First-principles data

Y3SiH4 (103) (P4/mmm, No. 123)
functional: r²SCAN
surface energy σ: 1.20 J/m^2

Ti4ZnN2 (130) (Cmcm, No. 63)
functional: r²SCAN
surface energy σ: 1.91 J/m^2

W3Al (211) (Pm-3n, No. 223)
functional: r²SCAN
surface energy σ: 3.17 J/m^2

orthorhombic SrZrO3 (010) (Pnma, No. 62)
functional: r²SCAN
surface energy σ: 1.25 J/m^2

ScMgCBr (P63mc), (10-13) surface
functional: r²SCAN
remark: perhaps lowered by a distortion
surface energy σ: 1.03 J/m^2

Ag3NiPd6Se8 (1-20) (P1, No. 1)
functional: r²SCAN
surface energy σ: 0.76 J/m^2

RbCdInBi2 (P2/m), (111) surface
functional: r2SCAN+rVV10
surface energy σ: 0.39 J/m^2

La2Co3O7 (P21), (001) surface
functional: r²SCAN
surface energy σ: 1.02 J/m^2

Hf7Ta7O12H10 (P-4m2), (103) surface
functional: r2SCAN+rVV10
surface energy σ: 1.89 J/m^2

LuCuO3 (10-11) (P6122, No. 178)
functional: r2SCAN+U
remark: may be polar
surface energy σ: 1.13 J/m^2

Ti4MnGaAl2 (101) (Pmmm, No. 47)
functional: r²SCAN
surface energy σ: 1.94 J/m^2

NaSbO3 (110) (I41, No. 80)
functional: r²SCAN
surface energy σ: 0.52 J/m^2

YFeRu (121) (Imma, No. 74)
functional: r²SCAN
surface energy σ: 1.80 J/m^2

Mo2Mn3Si (21-30) (P63/mmc, No. 194)
functional: r2SCAN+rVV10
surface energy σ: 2.61 J/m^2

BaAgAs (10-11) (P63/mmc, No. 194)
functional: r2SCAN+rVV10
surface energy σ: 0.86 J/m^2

ZnIn2As2Te (010) (Cc, No. 9)
functional: r²SCAN
surface energy σ: 0.43 J/m^2

Be13Si3B6C2 (112) (P1, No. 1)
functional: r²SCAN
remark: may be polar
surface energy σ: 1.53 J/m^2

beta-Mn-type Mo3Al2C (321)
functional: r²SCAN
surface energy σ: 2.35 J/m^2

K12Ga5Ge7H41 (Pm), (110) surface
functional: r²SCAN
surface energy σ: 0.19 J/m^2

CaPd4Si2 (100) (P42/mnm, No. 136)
functional: r²SCAN
surface energy σ: 1.36 J/m^2

Al3VO7 (11-20) (R3m, No. 160)
functional: r²SCAN
surface energy σ: 1.76 J/m^2

V2NiCuSi2 (010) (Pmn21, No. 31)
functional: r²SCAN
surface energy σ: 2.44 J/m^2

Bi2Sb2S3 (0001) (R-3m, No. 166)
functional: r2SCAN+rVV10
surface energy σ: 0.18 J/m^2

ScMn2GaGe (I4mm), (103) surface
functional: r²SCAN
surface energy σ: 1.11 J/m^2

Ca3ScPS3 (110) (P4/mmm, No. 123)
functional: r²SCAN
surface energy σ: 0.52 J/m^2

LiMgCo2Mn4S8 (P-42m), (113) surface
functional: r²SCAN
surface energy σ: 0.78 J/m^2

LiBa3RuNb4O15 (111) (Pmc21, No. 26)
functional: r²SCAN
surface energy σ: 1.04 J/m^2

TiWMn2 (331) (Fm-3m, No. 225), no spin
functional: r²SCAN
surface energy σ: 3.55 J/m^2

Mn3Co (110) (P42/mnm, No. 136)
functional: r²SCAN
surface energy σ: 1.77 J/m^2

CuSnCl3 (01-12) (R3c, No. 161)
functional: r²SCAN
surface energy σ: 0.09 J/m^2

Zr4PtGa3 (112) (Imm2, No. 44)
functional: r²SCAN
surface energy σ: 1.64 J/m^2

SrHoCuFeO5 (103) (P4mm, No. 99)
functional: r2SCAN+U
remark: may be polar
surface energy σ: 1.16 J/m^2